DFT results

At the HSE level, wurtzite Zn0.67Mg0.33O with Ca on 4.17% of the cation sites (stress-free, one quasi-random Zn30Mg16Ca2O48 cell) (remark: not checked against measurements) shows a static permittivity perpendicular to c (at fixed strain) of 7.05 and a static permittivity along c (at fixed strain) of 8.19.
According to r2SCAN+rVV10, lanthanum–germanium co-doped tetragonal ZrO$_2$ (P42/nmc), on 12.5% and 6.25% of cation sites respectively, with 3.12% of O sites vacant as compensation (fully relaxed Zr$_{26}$La$_4$Ge$_2$O$_{62}$ supercell, one special quasi-random structure) (remark: this method missed its lab check; the tetragonal cell is distorted, and is tetragonal only on average) has a mean static permittivity (at fixed strain) of 32.7, a lowest principal static permittivity (at fixed strain) of 28.9, a middle principal static permittivity (at fixed strain) of 32.2 and a highest principal static permittivity (at fixed strain) of 36.9.
According to GGA-PBEsol, migration of the N interstitial in ferroelectric orthorhombic HfO$_2$ (path: the lowest for long-range travel along one line, charge -3) (remark: depends on the cell's size; not checked against measurements) has a migration barrier of 1.27 eV.
At the HSE level, Ti on Si's site next to interstitial H in β-Si3N4 (P63/m) (charge -2, spin 1/2, about Cs symmetry, nucleus: N with 2 Si at 1.67 Å and 1 Ti at 1.93 Å, 1.93 Å from the atom with the most spin) shows an isotropic ¹⁴N hyperfine coupling a of -3.49 MHz, an axial ¹⁴N hyperfine coupling b (A∥ = a + 2b) of -0.34 MHz, a quadrupole coupling eQVzz/h of ¹⁴N of 1.55 MHz, a field-gradient asymmetry η of 0.00, a net spin on the atom (in its Voronoi cell) of -0.003 electrons and a net s spin on the atom (in its PAW sphere) of -0.001 electrons.
At the DD-PBE0 on r2SCAN+rVV10 geometries level, an anatase TiO$_2$ supercell of 12 formula units with 1 Ti replaced by Be and 1 O vacancy (lowest-energy configuration found, relaxed to zero stress, space group Cm) (remark: not checked against measurements) shows a calculated band gap of 4.14 eV.
At the rev-vdW-DF2 level, IrF$_6$ (g) + 3 HCOOH (g) = Ir (s) + 3 CO$_2$ (g) + 6 HF (g) (remark: this method missed its lab check, putting depositions too far uphill) shows an electronic reaction energy of -5.94 eV, a reaction free energy with each gas at 1 bar (200 °C) of -9.29 eV, a reaction free energy with each gas at 1 bar (300 °C) of -9.94 eV and a reaction free energy with each gas at 1 bar (400 °C) of -10.60 eV.
According to LAK + Boltzmann transport with a constant mean free path, Y5Ge3C (P63/mcm) (r2SCAN structure) (remark: not checked against measurements) has a transverse orbital magnetoresistance Δρ/ρ (averaged over three axes, with field times mean free path at 100 T nm) of 2.8 %, a transverse orbital magnetoresistance Δρ/ρ (averaged over three axes, with field times mean free path at 1000 T nm) of 70 %, a longitudinal orbital magnetoresistance Δρ/ρ (averaged over three axes, with field times mean free path at 100 T nm) of 1.5 % and a longitudinal orbital magnetoresistance Δρ/ρ (averaged over three axes, with field times mean free path at 1000 T nm) of 26 %.
At the r²SCAN level, a Ga atom (bonded to 5 O; 3.83 Å from the defect) at an O vacancy holding two H (charge 0; as two H on metals; the missing O was bonded to 1 In, 1 Ga and 2 Zn; nearest metals In at 1.9 Å, Ga at 2.0 Å, Zn at 2.1 Å, Zn at 2.2 Å and Zn at 3.6 Å) in In-Ga-Zn oxide (amorphous, 2:1:1 metal atomic ratio) (remark: such values missed their lab check; a learned potential made the glass) shows a quadrupole coupling C_Q of ⁷¹Ga of -14.5 MHz and a field-gradient asymmetry η of 0.85.
According to RPBE on r2SCAN geometries, Al-for-Zr substitution in amorphous Ru$_{50}$Zr$_{50}$ (mean of the per-site values) (remark: not checked against measurements; a learned potential made the glass; only 1 site gave a value) has a substitution energy (against bulk Al and bulk Zr) of 0.35 eV.
At the r²SCAN level, C on Si's site next to Sn on Si's site in α-quartz SiO2 (P3221) (charge 0, C1 symmetry, local vibrational mode: the 2nd highest of 5, in a phonon gap) (remark: its lab check passed, but had no case like this; the structure may be metastable in r2SCAN) shows an isotope shift of the harmonic wavenumber (¹³C in place of ¹²C at the defect's C) of -17.2 cm-1 and an isotope shift of the harmonic wavenumber (¹⁸O in place of ¹⁶O at a nearby O) of -29.9 cm-1.
At the ωB97M-V//PBE0-D3(BJ) level, the gas-phase reaction Al(CH2CHCH2)(CH3)2 → Al(CH3) + CH3CH2CHCH2 (remark: this method missed its lab check on main-group barriers) shows an activation enthalpy at 298 K (one step) of 246.4 kJ/mol.
At the HSE06 on r2SCAN geometries level, an O atom (bonded to 1 In, 1 Ga and 2 Zn; 3.31 Å from the defect) at interstitial H (charge +1; as a hydroxyl; nearest metals Ga at 2.5 Å, Zn at 2.5 Å, Zn at 2.9 Å, In at 3.1 Å and In at 3.4 Å) in amorphous InGaZnO4 of low density (5.24 g/cm³) (remark: such values missed their lab check; a learned potential made the glass) shows a quadrupole coupling C_Q of ¹⁷O of 2.92 MHz.
At the optB88-vdW//rev-vdW-DF2 level, the reaction SiH3N(CH3)2* → SiH2N(CH3)2* + H* on Ni-terminated δ-Ni2Si(100) (axes b < a < c) precovered with 1.3 iPr-amd per nm² (1.57 nm² cell, iPr-amd: N,N'-diisopropylacetamidinate) (remark: the same calculation in rev-vdW-DF2 missed its lab check on clean surfaces' barriers; the layer rearranges into a higher form than its reference, and a lower one may exist) shows an energy of the transition state relative to the gas-phase reactant of -1.37 eV.
According to r2SCAN on r2SCAN+rVV10 geometries, the reaction Si-O + HF → Si-F + H-O of one molecule with one Si-O bond in amorphous SiOₓ with x = 1.5 (modelled as Si44O66) (at one 1.65 Å bond picked for a low transition state, with the attacked Si bonded to 3 O and 1 Si, and the leaving O to 2 Si at an angle of 136° to the bond) (remark: barely checked against measurements; the glass is a bond-switching model; probably about 0.2 eV too low, to judge by coupled cluster on molecules; the highest of 2 saddles) has a transition-state energy (relative to the free gas and the empty glass) of 0.47 eV and an activation barrier (from the molecule's lowest state beside the bond) of 0.76 eV.
At the RPBE on rescaled rev-vdW-DF2 geometries level, a single germanium atom substituted into the molybdenum lattice 4.6 Å beneath the (100) face (remark: the same calculation in rev-vdW-DF2 missed its lab check on pure metals) shows a substitution energy (Ge taken from solid Ge, Mo returned to solid Mo) of 0.47 eV.
According to HSE06 (relaxed in HSE06) + transition-state theory with r2SCAN prefactors, oxygen vacancy (V_O) in amorphous indium gallium oxide with In:Ga = 1:5 (site mean) (remark: a learned potential made the glass; not checked against measurements; only 12 of 32 sites gave a value; in r2SCAN it would probably ionise first at most sites; a larger cell would probably lower r2SCAN's barrier at most sites) has a log10 of the lowest-barrier hop's rate per second (charge 0, the vacancy moves, at 100 °C) of -12.5, a log10 of the lowest-barrier hop's rate per second (charge 0, the vacancy moves, at 250 °C) of -4.8 and a log10 of the lowest-barrier hop's rate per second (charge 0, the vacancy moves, at 400 °C) of -0.5.